{"formula": "wurtzite magnesium oxide", "sg": "P6₃mc, hexagonal", "case": "neutral O interstitial, supercell size: 48 atoms, chemical potential limit: O-rich", "xc": "r2SCAN", "formation energy [eV]": 1.38}